Calculated properties

Within PBEsol+D3, the MgZnS₂ (11-20) surface in P3m1 (3.9 Å thick) is found to have a VBM depth below vacuum of 6.52 eV.
Hf₂PtSe₄Te₂ in Cm was studied in HSE06+D3, where its computed VBM–CBM gap equals 0.76 eV.
Within HSE, Ag2MnF5 in C2/c is found to have a lattice constant a of 11.25 angstrom, a b lattice parameter of 5.553 angstrom and a cell parameter along the c axis of 8.101 angstrom.
Neutral antisite Ge on the Si sublattice (Ge_{Si}) in SnGeSi₂O₈ in P-4 (vs. pure elements, 24 atoms/cell) was studied in HSE, where its formation enthalpy equals 3.71 eV.
Sn₅Se₆ in C2/m was studied in r²SCAN, where its formation energy per atom equals -0.40 eV atom⁻¹.
An Ag-for-Al substitution (Ag_{Al}) (4-fold site) in Bi₂Al₄O₉ in Pbam (1 out of 8) was studied in HSE, where its substitution energy E_sub equals 10.52 eV.
Within r2SCAN+D3(BJ), a S-for-O substitution (S_{O}) (site 4 of 4) in SrCaTi₂O₆ in Pmc2₁ (1 out of 24) (remark: doubtful: the cell isn't fully relaxed) is found to have a computed width of the largest electronic gap close to EF of 2.568 eV and a computed gap between the highest occupied and lowest unoccupied levels of 2.568 eV.
Sn substituting for Al in La2PtAl in R3m (1 in 8) was studied in r2SCAN+SOC, where its mean density of states in a window of roughly ±0.4 eV centred on EF equals 0.696 states/eV per atom.
A Pb-for-Hf substitution (Pb_{Hf}) in HfNi₂Si₂ in I4/mmm (1 out of 5) was studied in r²SCAN, where its lattice constant a equals 3.818 angstrom, its cell parameter along the c axis equals 9.484 angstrom, its mean dopant–neighbour distance over the 16 closest atoms equals 3.018 angstrom and its per-atom volume change ΔV/V0 equals 3.603 %.
Within r2SCAN+D3(BJ)-ATM, a neutral Al monovacancy (V_{Al}) (site 1 of 2) in ZnAl₂SnO₆ in R3 (vs. pure elements, 40 atoms/cell) is found to have a formation enthalpy of 12.39 eV.
Neutral antisite Rh on the As sublattice (Rh_{As}) in Rh₂Ni₂AsP in P4mm (24-atom simulation cell) was studied in GGA-PBEsol, where its average outward movement of the atoms coordinating the defect site equals 0.065 angstrom and its maximum host-atom displacement equals 0.103 angstrom.
Te substituting for Ta in ferroelectric LiTaO3 in R3c (12.5% Te) was studied in r2SCAN+D3(BJ) (remark: doubtful), where its net magnetic moment of the simulation cell (spin only) equals 0.407 Bohr magnetons and its highest spin moment of any atom equals 0.070 Bohr magnetons.
A neutral Ir monovacancy (v_{Ir}) in VIrO₅ in C2/c (28-atom simulation cell) was studied in HSE12s, where its net magnetic moment of the simulation cell (spin only) equals 3 Bohr magnetons and its highest spin moment of any atom equals 1.279 Bohr magnetons.
Within vdW-DF3-opt1, a Hf-for-Co substitution (Hf_{Co}) in cubic Laves phase NbCo₂ (1 out of 16) is found to have a mean density of states in a window of roughly ±0.4 eV centred on EF of 1.464 states/eV per atom.
Within GGA-PBEsol, a neutral P vacancy (site 1 of 7) in Ta2Nb6AsP7 in Pm (32-atom cell, from the pure elements) is found to have a formation enthalpy of 4.42 eV.
Within PET-MAD-S 1.6 (machine-learned potential), Y₂P₂TeSe in P-1 is found to have a formation energy per atom of -1.45 eV atom⁻¹.
Within r2SCAN+SOC, a neutral N vacancy in Sc7Ga3N2 in Cmmm (24-atom cell) is found to have a mean density of states in a window of roughly ±0.4 eV centred on EF of 0.605 states/eV per atom.
Within r2SCAN-L, Al₄TeS₃ in Pm-3m is found to have a computed VBM–CBM gap of 0.00 eV.
Within r2SCAN+rVV10, Mn substituting for V in VTe2 in P-3m1 (1 in 9) is found to have a mean density of states in a window of roughly ±0.4 eV centred on EF of 0.591 states/eV per atom, a spin polarization ratio near the Fermi energy of 60.84 %, a net magnetic moment of the simulation cell (spin only) of 13.91 Bohr magnetons and a highest spin moment of any atom of 3.483 Bohr magnetons.
Within r²SCAN, the neutral He interstitial (Heᵢ) in aluminium monoxycarbide in I-42d (vs. pure elements, 32 atoms/cell) is found to have a formation enthalpy of 2.39 eV.
Within HSE, a Cu-for-Ge substitution (Cu_{Ge}) in yttrium oxyorthogermanate in C2/c (1 out of 4) (remark: doubtful: it includes the strain energy of another functional's geometry) is found to have a substitution energy E_sub of 7.22 eV.
A neutral Se vacancy (site 2 of 2) in Sn6As2Se3S in P-1 (36-atom cell, from the pure elements) was studied in GGA-PBEsol, where its formation enthalpy equals 1.14 eV.
Within HSE, a Bi-for-Sb substitution (Bi_{Sb}) in permingeatite (Cu₃SbSe₄) (1 out of 4) (remark: doubtful: it includes the strain energy of another functional's geometry) is found to have a substitution energy E_sub of 0.50 eV.
Within GGA-PBEsol, a K-for-La substitution (K_{La}) (next to 4 Cu, 10 Ge and 1 Pt) in La₂PtCuGe₄ in C2 (1 out of 8) is found to have a mean density of states in a window of roughly ±0.4 eV centred on EF of 0.362 states/eV per atom.
A S-for-O substitution (S_{O}) in cubic antiperovskite K₃OBr (25% S-doped) was studied in PBE0, where its computed width of the largest electronic gap close to EF equals 2.945 eV and its computed gap between the highest occupied and lowest unoccupied levels equals 2.945 eV.
A neutral O monovacancy (V_{O}) in InCu₃O₂ in Pccm (vs. pure elements, 24 atoms/cell) was studied in r²SCAN (remark: doubtful: two programs disagree under PBEsol), where its formation enthalpy equals 2.62 eV.
Within HSE, the (101) surface of Hf4NiAl in P4/mcc (4.1 Å film) is found to have a computed VBM–CBM gap of 0.00 eV.
Within PET-OMAD-S (machine-learned potential), Sc substituting for Zr in PbZrO3 in Imma (1 in 6) is found to have a substitution energy E_sub of 1.24 eV.
Within GGA-PBEsol, Ra₂TlTaO₆ in Fm-3m (remark: without LO-TO splitting) is found to have a highest optical phonon frequency at Γ of 769 1/cm.
A (0001)-oriented slab of Ti₆Al₂O (roughly 9 angstroms thick, using the ordered phase's crystallographic axes, outermost titanium atoms replaced by tin) was studied in GGA-PBEsol, where its workfunction equals 4.22 eV.
A neutral H monovacancy (V_{H}) in phosphonium bromide in P4/nmm (48-atom simulation cell) was studied in SCAN+rVV10, where its net magnetic moment of the simulation cell (spin only) equals 1 Bohr magnetons and its highest spin moment of any atom equals 0.315 Bohr magnetons.
Within optB88-vdW, Sn substituting for As in Bi4As2Se3 in P-3m1 (1 in 8) (remark: doubtful: it includes the strain energy of another functional's geometry) is found to have a substitution energy E_sub of 1.02 eV.